{"formula": "tetragonal Ga5Mg2", "sg": "I4/mmm, #139", "case": "r2SCAN lattice parameters and atomic positions", "xc": "LAK + Boltzmann transport with a constant mean free path", "remark": "the same calculation in r2SCAN missed its lab check", "apparent carrier density from the size of the mean Hall coefficient at 295 K [×10²² cm⁻³]": 2.09, "Hall mobility at 295 K per nm of mean free path [cm²/(V s)]": 1.51}
{"formula": "β-Si3N4(0001) surface with 6.0 NH2 groups and 6.0 NH groups per nm²", "case": "etch step (*N)2(*NH)Zr(NH2) + HCl(g) → (*N)2(*NH)ZrCl + NH3(g) (HCl replacing NH2; Zr in place of the reacting Si atom; the site also has a dative bond to *NH), lateral cell size: 1.50 nm²", "xc": "HSE06-D3(BJ)//r²SCAN+rVV10", "remark": "not checked against measurements", "reaction energy (from the separated reactants to the separated products) [eV]": -1.53, "reaction energy (from the separated reactants to the adsorbed products, before desorption) [eV]": -1.95, "desorption energy of the gaseous product [eV]": 0.42}
{"formula": "AlN with an amorphous structure", "case": "reaction Al-N + NH3 → Al-NH2 + H-N of one molecule with one Al-N bond, at one 2.06 Å bond picked for a low transition state, with the attacked Al bonded to 5 N, and the leaving N to 4 Al at angles of 99°, 116° and 137° to the bond, at the transition state", "xc": "r²SCAN+rVV10", "remark": "a learned potential made the glass; other bonds change too", "Bader charge of the attacked Al [e]": 2.44, "Bader charge of the leaving N [e]": -2.25, "Bader charge of the molecule's N [e]": -1.55, "Bader charge of the transferred H [e]": 0.46}
{"formula": "perovskite BaSnO3", "case": "(001) film at -1% biaxial strain, space group I4/mcm, pseudocubic axes a ≤ b", "xc": "DFT (LDA)", "remark": "the same calculation in r2SCAN+rVV10 missed its lab check; functionals give different space groups; r2SCAN+rVV10 missed a lab check of how strain shifts anatase's soft mode", "soft-mode frequency along a [cm-1]": 136, "soft-mode frequency along b [cm-1]": 136, "soft-mode frequency along c [cm-1]": 140, "soft-mode share of the ionic permittivity along a": 0.31, "soft-mode share of the ionic permittivity along b": 0.31, "soft-mode share of the ionic permittivity along c": 0.26}
{"formula": "one Na atom on free-standing monolayer 1H-MoS2 with two neighbouring S vacancies in the upper face", "xc": "RPBE on r²SCAN+rVV10 geometries", "remark": "the same calculation in r2SCAN+rVV10 missed its lab check", "binding energy (at its deepest site, against the free atom, positive if bound) [eV]": 2.03, "energy relative to the free atom (at the transition state for passing through) [eV]": 4.70, "energy relative to an adatom on the pristine sheet (at its deepest site) [eV]": -1.16, "energy relative to an adatom on the pristine sheet (at the transition state for passing through) [eV]": 5.57}
{"formula": "bare NiSi(010), in the setting Pnma, whose b is the shortest axis", "case": "Si atom (in F3Si; bonded to 3 F, and to Si of the surface) of reacted SiF4 (split into F3Si (on Si) and F (on Si)), coverage 0.89 per nm²", "xc": "r²SCAN ΔSCF on r²SCAN+rVV10 geometries", "remark": "its lab check passed, but had no case like this; the thin slab distorts; the surface is metastable, as it has a lower form; other products may be lower", "core-level Si 2p3/2 binding energy (from the Fermi level, calibrated to one measured line) [eV]": 102.29, "core-level Si 2p3/2 binding-energy shift (relative to the substrate's own line) [eV]": 2.73, "initial-state part of the Si 2p3/2 shift (relative to the substrate's own line) [eV]": 0.97, "final-state (screening) part of the Si 2p3/2 shift (relative to the substrate's own line) [eV]": 1.76}
{"formula": "the aqueous cleavage of the Zn-O bond of Zn(OH)(H2O)2-OZn(OH)(H2O)2 (a cluster model of an oxide of In, Ga, Zn or Sn, such as IGZO or ITO) by HCl", "case": "3 further explicit waters, etchant at 1 mol/L, its parts already together, a path on which the metal first binds the new group", "xc": "PBE0-D3(BJ)/SMD//B3LYP-D4", "remark": "this method missed its lab check; the change with temperature is unreliable; the metal has fewer neighbors than in many solids, so may react far more easily than its film; the metal may hold too few waters; ωB97M-V's barriers on metals are below measured ones; forms with a further bridge, which can be much lower, were left out", "log10 of the Eyring rate per bond in s⁻¹ (80 °C, 1 mol/L of preassociated etchant)": 6.0}
{"formula": "gas-phase dissociation LaMe3⁻ → LaMe2⁻ + CH3", "xc": "ωB97M-V//ωB97X-D3(BJ)", "remark": "not checked against measurements", "dissociation energy at 0 K [eV]": 2.59}
{"formula": "HfO2 (amorphous, 6.7 surface OH per nm²)", "case": "surface Hf atom (bonded to 7 O; 2.5 Å below the adsorbate-free surface's top heavy atom) beside intact adsorbed AlMe3, surface coverage 0.84 nm⁻²", "xc": "HSE06 ΔSCF on r²SCAN+rVV10 geometries", "remark": "its lab check passed, but had no case like this; one small patch, and a learned potential made the glass; a bond of the surface opens; less sure for a transition metal in a compound", "core-level Hf 4f7/2 binding-energy shift (relative to the substrate's own line) [eV]": 0.68}
{"formula": "SiO2 (amorphous, 4.1 surface OH per nm²)", "case": "C atom (in C6H16HfN2; bonded to 3 H and N; one of 2 alike) of the adsorbed product of the step O-H* + O-Hf(NEtMe)3* → (O)2Hf(NEtMe)2* + HNEtMe (earlier: Hf(NEtMe)4 binds at O-H and loses NEtMe as HNEtMe), surface coverage 0.69 nm⁻²", "xc": "HSE06 ΔSCF on r²SCAN+rVV10 geometries", "remark": "not checked against measurements; one small patch, and a learned potential made the glass; the surface is metastable, as it has a lower form; the product may have lower forms", "core-level C 1s binding-energy shift (relative to C bonded to 3 H and N in gaseous Hf(NEtMe)4) [eV]": 0.21}
{"formula": "reaction O2* → 2 O* on Ru(0001) precovered with 1.3 chd per nm²", "case": "1.59 nm² cell, chd: 1,3-cyclohexadiene", "xc": "optB88-vdW//rev-vdW-DF2", "remark": "the same calculation in rev-vdW-DF2 missed its lab check on clean surfaces' barriers; the search may have missed a lower arrangement of the layer; any barrier to entering the layer is left out; the saddle is mainly another motion than the bond's breaking", "energy of the transition state relative to the gas-phase reactant [eV]": -2.38}
{"formula": "gaseous GeHF", "case": "name: fluorogermylene", "xc": "binary-encounter-Bethe (BEB) theory on Hartree-Fock orbitals with an ωB97M-V threshold", "remark": "not checked against measurements", "electron-impact ionization rate coefficient (Maxwellian electrons, kT = 2 eV) [m³/s]": 1.7e-16, "electron-impact ionization rate coefficient (Maxwellian electrons, kT = 3 eV) [m³/s]": 1.2e-15, "electron-impact ionization rate coefficient (Maxwellian electrons, kT = 5 eV) [m³/s]": 7.1e-15, "electron-impact ionization rate coefficient (Maxwellian electrons, kT = 10 eV) [m³/s]": 3.4e-14}
{"formula": "gaseous NbO(NH2)3", "case": "name: triamidooxoniobium", "xc": "ωB97M-V without VV10//ωB97X-D3(BJ)", "remark": "not checked against measurements; a structure keeps a stray imaginary mode", "mean static electronic polarizability [Å³]": 10.9}
{"formula": "aqueous [VO(OH)(H2O)4]⁺ ion", "case": "distorted octahedral, S = 1/2", "xc": "B3LYP-D4/C-PCM with no outer waters", "O-H bond length of the most positive H [Å]": 0.972, "zero-point energy [kJ/mol]": 304.3, "coordination number of V": 6}
{"formula": "alpha-Al2O3", "sg": "R-3c, #167", "case": "C_Al, 1E20 defects/cm3 of charge +1, C relaxes away from the ideal site, no phonon scattering by carriers, direction-averaged", "xc": "PBEsol (partly with r²SCAN force constants) + T-matrix and Boltzmann transport", "remark": "the same calculation in r2SCAN missed its lab check on dopants that give free carriers; the defect's scattering is probably a little low", "lattice thermal conductivity at 300 K (with only the defect's force-constant change) [W/(m K)]": 27.5}
{"formula": "low-density non-crystalline InGaZnO4 (mass density 5.24 g/cm³)", "case": "O atom (bonded to 1 In and 2 Ga; 3.00 Å from the defect) at an O vacancy holding one H (charge -1; as H on metal; the missing O was bonded to 2 Ga and 1 Zn; nearest metals Ga at 1.4 Å, Ga at 1.4 Å, Zn at 1.9 Å, Ga at 3.8 Å and In at 3.8 Å)", "xc": "LAK on r²SCAN geometries", "remark": "such values missed their lab check; a learned potential made the glass; metals trap two of the electrons, and in HSE06 such forms are almost never as stable as charge +1", "quadrupole coupling C_Q of ¹⁷O [MHz]": 3.90}
{"formula": "cleavage of one H atom from adsorbed CH3CCH to form CH3CC* and H* on the Sc/Si termination of ScSi(010) (axes chosen so that c < a < b)", "xc": "harmonic transition-state theory on optB88-vdW//rev-vdW-DF2", "remark": "the same calculation in rev-vdW-DF2 missed its lab check on barriers", "log10 of the forward rate constant in s⁻¹ (200 °C)": 7.6, "log10 of the forward rate constant in s⁻¹ (300 °C)": 8.7, "log10 of the forward rate constant in s⁻¹ (400 °C)": 9.6, "log10 of the backward rate constant in s⁻¹ (300 °C, per site at unit coverages)": 5.7, "log10 of the reaction probability per collision from the gas (300 °C)": 0.0}
{"formula": "SiH3SiH2 adsorbed on Mo(110) precovered with 1.7 (CH3)3CN per nm²", "case": "1.75 nm² cell", "xc": "r²SCAN+rVV10//rev-vdW-DF2", "remark": "the same calculation in rev-vdW-DF2 missed its lab check on clean surfaces", "formation energy (against SiH4(g) and H2(g)) [eV]": -2.60}
{"formula": "single Bi atom on S-deficient freestanding monolayer 1T-ZrS2, with a closest pair of S atoms removed from the top and bottom surfaces", "xc": "r²SCAN+rVV10", "remark": "this method missed its lab check; may not be converged; the empty opening is metastable", "binding energy (at its deepest site, against the free atom, positive if bound) [eV]": 3.35, "energy relative to the free atom (at the transition state for passing through) [eV]": -1.35, "energy relative to bulk Bi (at its deepest site) [eV]": -0.80, "energy relative to bulk Bi (at the transition state for passing through) [eV]": 1.20, "energy relative to an adatom on the pristine sheet (at its deepest site) [eV]": -2.90, "energy relative to an adatom on the pristine sheet (at the transition state for passing through) [eV]": -0.90}
{"formula": "Mn-substituted polar orthorhombic HfO2 with Mn on 3.12% of cation sites and 1.56% of the O sites vacant to compensate it", "case": "no applied stress, one SQS realization with cell contents Hf31MnO63", "xc": "r²SCAN+rVV10", "mean Bader charge of Mn [e]": 1.50, "mean Bader charge of Hf [e]": 2.73, "mean Bader charge of O [e]": -1.37}
{"formula": "clean Ge(001)-(2×1)", "case": "reaction PH3(g) → PH2* + H* (dissociative adsorption; PH2 goes to the Ge atom and H to the Sn atom) at neighbouring atoms of two dimers in one row (bare Ge and bare Sn), 2.56 nm² simulation cell", "xc": "rev-vdW-DF2//r²SCAN+rVV10", "remark": "not checked against measurements", "adsorption energy before reaction (negative if bound) [eV]": -0.81, "reaction energy (from the separated reactants to the product) [eV]": -0.63}
{"formula": "Zr3Al", "sg": "Pm-3m", "case": "(110) top surface, current in that plane and perpendicular to [001], single crystal with fully diffuse surfaces", "xc": "r²SCAN + a Boltzmann size-effect model", "remark": "not checked against measurements; its bulk resistivity comes from a calculation that missed its lab check", "thin-film resistivity at 295 K (5 nm thick) [μΩ cm]": 48.4, "thin-film resistivity at 295 K (10 nm thick) [μΩ cm]": 41.9, "thin-film resistivity at 295 K (20 nm thick) [μΩ cm]": 38.7}
{"formula": "supported Mg_4 cluster on a graphene sheet", "case": "energetically best arrangement flat on the substrate", "xc": "r²SCAN+rVV10", "shortest Mg-Mg distance within the cluster [Å]": 3.09, "shortest distance to a surface C atom [Å]": 2.89, "net Bader charge on the cluster [e]": 1.14, "net Hirshfeld spin moment on the cluster [μB]": 0.8, "adhesion energy against the free cluster frozen in this shape (positive if bound) [eV]": 1.00}
{"formula": "MgF2 (110)", "case": "reaction Mg* + 2 F* + NH3(g) → Mg vacancy + MgF2(NH3)(g) at a top Mg atom (originally bonded to 5 F), in-plane supercell area: 1.58 nm2", "xc": "ωB97M-V//r²SCAN+rVV10", "remark": "not checked against measurements", "overall reaction energy per atom removed [eV]": 4.73}
{"formula": "OH⁻ formation via the gas-phase ion-pair process Li(OH) + e → OH⁻ + Li⁺ + e", "xc": "ωB97M-V//ωB97X-D3(BJ)", "remark": "not checked against measurements", "thermochemical threshold energy at 0 K [eV]": 8.03}
{"formula": "Hf0.5Zr0.5O2 in the polar orthorhombic Pca2_1 structure with W replacing 6.25% of the cations and 3.12% of the cation sites left empty for charge compensation", "case": "at zero stress, one Zr15Hf14W2O64 SQS realization, spatially uniform switching, roles of polar and spacer layers exchanged", "xc": "HSE06 on r²SCAN+rVV10 geometries", "remark": "another path to the same state is lower", "calculated band gap (at the transition state) [eV]": 4.13}
{"formula": "SiH2(NHtBu)2 adsorbed on fluorinated wurtzite ZnO(10-10), with 11.9 F per nm²", "case": "adsorbed as the whole molecule, 0.50 per square nanometre", "xc": "HSE06-D3//r²SCAN+rVV10", "remark": "not checked against measurements; the surface is metastable, as it has a lower form; a bond of the surface opens", "adsorption energy (negative if bound) [eV]": -1.60}
{"formula": "W (110), bare", "case": "reaction [C2H3O2]* + HfCp(OMe)3 → OMe* + [C2H3O2]Hf(C5H5)(OMe)2* (HfCp(OMe)3 = (cyclopentadienyl)trimethoxohafnium) at a full inhibitor layer of acetic acid (bound by AcOH → C2H3O2* + ½ H2; 7.4 per nm²), less one molecule per cell,, 10 Pa gas pressure, 1.48 nm² cell", "xc": "transition-state theory on rev-vdW-DF2//r²SCAN+rVV10", "remark": "not checked against measurements; from a constrained structure, not a true saddle; with estimated vibrations", "log10 of the rate constant of the reaction from the adsorbed state in s⁻¹ (250 °C)": -39.1}
{"formula": "gas-phase reaction RuO4 + Si(NH2)(OSiH3)3 → RuO3(NHSi(OSiH3)3)(OH)", "case": "second reactant: a molecular model of an amino group on oxide; surface modeled: silicon oxynitride", "xc": "r²SCAN-D4//ωB97X-D3(BJ)", "remark": "not checked against measurements; spin-contaminated; part of the path wasn't followed, so the barrier may be higher", "activation enthalpy at 298 K (from separated reactants, singlet path) [kJ/mol]": 102.6}
{"formula": "VSi2", "sg": "P6222", "case": "interstitial V", "xc": "DFT (r2SCAN)", "remark": "a host atom left its site as it relaxed", "relaxation volume (243-site supercell) [Å³]": 22.0, "distance from the defect atom to the nearest Si atom [Å]": 2.08, "Bader charge of the V defect atom [e]": 0.08}
{"formula": "the aqueous conversion of [In(H2NSO3)(H2O)5]²⁺ (octahedral, singlet, ligand bound by 1 amide N) to [In(H2NSO3)(H2O)6]²⁺ (pentagonal bipyramidal, singlet, ligand bound by 1 amide N)", "case": "balanced by liquid water; ligand, in any protonation state: sulfamate", "xc": "PBE0-D3(BJ)/SMD//B3LYP-D4 with no outer waters", "remark": "not checked against measurements", "standard Gibbs energy change at 25 °C [kJ/mol]": 24.7}
{"formula": "amorphous oxide with a metal composition of In:Ga:Zn = 3:2:1", "case": "O atom (neighbours In at 2.07 Å (which has 4 O), In at 2.11 Å (5 O), In at 2.26 Å (6 O); 2.43 Å from the defect) at interstitial H (charge 0; as H on metal; nearest metals Ga at 1.9 Å, In at 2.4 Å, In at 2.5 Å, In at 2.6 Å and Ga at 2.9 Å)", "xc": "HSE06 on r²SCAN geometries", "remark": "a learned potential made the glass; this form is never the stable one in HSE06", "net s spin on the atom (in its PAW sphere) [electrons]": 0.003, "net p spin on the atom (in its PAW sphere) [electrons]": 0.058}